{"compound": "La,Y-codoped polar orthorhombic (Pca2_1) ZrO2 with La on 3.12% and Y on 3.12% of the cation sites and compensating vacancies on 1.56% of the O sites", "system": "fully relaxed Zr30LaYO63 supercell, one special quasi-random structure", "method": "r²SCAN", "remark": "not checked against measurements", "tr(ε_∞)/3": 4.98}
{"compound": "reaction Mo(CH2CHCH2)Cp(CO)2* → Mo(CH2CHCH)Cp(CO)2* + H* on Mo(110)", "method": "rev-vdW-DF2", "remark": "it probably has a faster way to split", "C-H separation at the saddle point for the dissociating bond [angstrom]": 1.57, "rigid-slab imaginary frequency at the first-order saddle point, given as a positive number [1/cm]": 942, "net Bader charge of the adsorbate at the transition state [e]": -2.76, "zero-point energy contribution to the forward activation barrier [eV]": -0.13}
{"compound": "reactant adduct in the vapor-phase ligand-exchange step Al(C2H5)3 + SiH2Cl2 → Al(C2H5)2Cl + SiH2ClCH2CH3", "system": "spin multiplicity 1", "method": "ωB97X-D3(BJ)", "entropy relative to the separated reactants at 298 K and 1 bar [J/(mol K)]": -163.9, "Hirshfeld charge of the first reactant fragment [e]": -0.19}
{"compound": "the gas-phase dissociative electron attachment e⁻ + CuCl(NMe3) → CuCl⁻ + NMe3", "method": "B2GP-PLYP-D3(BJ)//ωB97X-D3(BJ)", "remark": "not checked against measurements", "0 K thermochemical threshold energy [eV]": 0.70}
{"compound": "CaPdPb", "space_group": "P-62m", "system": "r2SCAN structure", "method": "r²SCAN + Boltzmann transport with a constant mean free path", "remark": "not checked against measurements", "transverse Lorentz-force magnetoresistance Δρ/ρ (mean over three axes, B × MFP = 100 T nm) [%]": 1.9, "transverse Lorentz-force magnetoresistance Δρ/ρ (mean over three axes, B × MFP = 1000 T nm) [%]": 32, "orbital magnetoresistance with field parallel to current (average of three axes, B times mean free path = 100 T nm) [%]": 0.89, "orbital magnetoresistance with field parallel to current (average of three axes, B times mean free path = 1000 T nm) [%]": 11}
{"compound": "Nb2N", "space_group": "P-31m", "system": "Ru incorporated on the N sublattice (RuN), lowest-energy inequivalent site", "method": "r²SCAN", "remark": "not checked against measurements", "defect formation energy of dissolved Ru, chemical potentials set by bulk Ru and N2 [eV]": 6.95}
{"compound": "rutile-type TiO2 with 1 Al on the Ti sublattice and 1 F on the O sublattice per 8-formula-unit cell", "system": "lowest-energy arrangement considered, -2% biaxial epitaxial strain, (110) film, space group Cm, No. 8", "method": "HSE06 on r²SCAN+rVV10 geometries", "remark": "not checked against measurements", "calculated E_gap [eV]": 3.71}
{"compound": "Rh(Me-amd)(CO)2 adsorbed on Rh(111)", "system": "Me-amd: N,N'-dimethylacetamidinate", "method": "rev-vdW-DF2", "remark": "this method missed its lab check", "adsorption energy E_ads (negative = bound) [eV]": -3.56, "ΔE_f (vs. Rh(s), CH4(g), NH3(g), H2O(g), H2(g)) [eV]": 5.60}
{"compound": "LiCaSn", "space_group": "P-6m2", "system": "geometry optimized at the r²SCAN level", "method": "PBEsol", "ballistic-limit conductance per cross-sectional area, current crossing the (0001) plane [×10¹⁵ S/m²]": 0.177, "ballistic-limit conductance per cross-sectional area, current crossing the (10-10) plane [×10¹⁵ S/m²]": 0.220, "ballistic-limit conductance per cross-sectional area, current crossing the (11-20) plane [×10¹⁵ S/m²]": 0.225, "ballistic-limit conductance per cross-sectional area, current crossing the (10-11) plane [×10¹⁵ S/m²]": 0.222}
{"compound": "Cu", "space_group": "Fm-3m", "system": "substrate-free layer, 0.62 nm thick, parallel to the (111) plane, at 300 K, for charge transport in the [1-21] direction in a slab of 3 atomic planes", "method": "RPBE on rescaled r²SCAN geometries", "remark": "not checked against measurements", "ballistic conductance normalised to width [G₀/nm]": 9.18, "conductance per unit cross-section in the ballistic limit [×10¹⁵ S/m²]": 1.12, "Sharvin conductance per unit area relative to the bulk value": 1.04, "fraction of bulk conductivity at the same constant scattering time": 1.04}
{"compound": "solid Ti(C7H7)(C5H4Me) (C7H7 has SMILES C1=CC=C[CH-]C=C1)", "system": "molecular solid, P21/c, 4 f.u. per primitive cell, assumed isostructural with the zirconium analogue", "method": "rev-vdW-DF2", "remark": "this method missed its lab check on differences between like compounds; this functional's sublimation energies depend on the pseudopotentials", "static sublimation energy without vibrational contributions [kJ/mol]": 103.9, "enthalpy of sublimation at 298 K [kJ/mol]": 98.2, "E(unrelaxed isolated molecule) − E(crystal per molecule) [kJ/mol]": 105.4, "intramolecular energy change on going from the crystal conformation to the relaxed gas-phase conformation [kJ/mol]": -1.5}
{"compound": "methylated amorphous SiO2 (a model of SiOCH), with 2.8 Si-CH3 and 1.4 OH per nm²", "system": "reaction O-[C3H9Si]* + MoO2Cl2 → O-MoOCl2(O[C3H9Si])* at a full inhibitor layer of (dimethylamino)trimethylsilane (bound by SiMe3(NMe2) + H* → SiC3H9* + C2H7N; 0.7 per nm²), 1.45 nm² cell, gas at 10 Pa", "method": "transition-state theory on optB88-vdW//r²SCAN+rVV10", "remark": "not checked against measurements; one patch of a glass that a learned potential made; the product can fall back, so it assumes a further step that takes 1 s; the slab may have a lower form; with estimated vibrations", "lg(r_net / s⁻¹) per site, competing pathways excluded, T = 250 °C": -11.2, "lg(r_net / s⁻¹) per site, competing pathways excluded, T = 400 °C": -10.2, "lg(r_net / s⁻¹) per site, competing pathways excluded, T = 550 °C": -11.0}
{"compound": "SiO2 on Si(110)", "system": "O atom (bonded to 1 H at 0.99 Å and 2 Si at 1.74 to 1.88 Å; bonded to the added H; 1.0 Å into the amorphous SiO2 from the interface) at interstitial H (charge +1; 1.3 Å into the amorphous SiO2 from the interface) in a stack", "method": "HSE06 ΔSCF", "remark": "atoms' shifts narrowly missed their lab check; one small model of the interface", "O 1s binding energy shift with respect to the same atom without the defect [eV]": 3.19}
{"compound": "a-InGaZnO4 with 6.9 OH/nm²", "system": "reaction O-TiCl3* + H2O → O-TiCl2(OH)* + HCl (co-reactant's ligand exchange; following O-H* + TiCl4 → O-TiCl3* + HCl; the grafted Ti is bonded to one O and one OH of the surface), in-plane supercell area 1.16 nm²", "method": "RPBE//r²SCAN+rVV10", "remark": "not checked against measurements; one patch of a glass that a learned potential made", "adsorption energy of the reactant before it reacts (negative values mean binding) [eV]": 0.01, "reaction energy from separated reactants to separated products [eV]": 0.07, "E_rxn with the gaseous product still adsorbed, relative to the separated reactants [eV]": 0.17, "energy cost of desorbing the gaseous product from the surface [eV]": -0.10}
{"compound": "gas-phase electron-impact dissociative ionization CaH + e⁻ → H⁺ + Ca + 2e⁻", "method": "B2GP-PLYP-D3(BJ)//ωB97X-D3(BJ)", "remark": "not checked against measurements", "0 K thermochemical threshold energy [eV]": 15.13}
{"compound": "gaseous YCl3(SMe2)⁺", "system": "doublet, cation of: trichloro(dimethyl sulfide)yttrium", "method": "ωB97X-D3(BJ)", "∠(Cl–Y–S)_max [deg]": 79}